First-principles data

HISS gives MgZnCdSe2Te in Cm, No. 8 a cell volume per atom of 27.8 Å^3/atom.
HSE06+D3 predicts that SiSSe in Ima2, No. 46 (2 GPa) has a cell volume per atom of 24.3 Å^3/atom.
PBEsol predicts that BaCaZnCd in F-43m, No. 216 has a cell volume per atom of 29.8 Å^3/atom.
CAM-B3LYP gives In4GeSb2Te in I-42m, No. 121 a cell volume per atom of 33.8 Å^3/atom.
PET-OMat-S (machine-learned potential) gives BaYZn3Ag in Cc, No. 9 a cell volume per atom of 24.8 Å^3/atom.
vdW-DF3-opt2 gives SrLaPd2P2 in P-3m1, No. 164 a cell volume per atom of 21.3 Å^3/atom.
HSE06 predicts that Ga3Al3N2As4 in P3m1, No. 156 has a cell volume per atom of 18.8 Å^3/atom.
PBEsol predicts that TiHfSb in I4/mmm, No. 139 has a cell volume per atom of 20.1 Å^3/atom.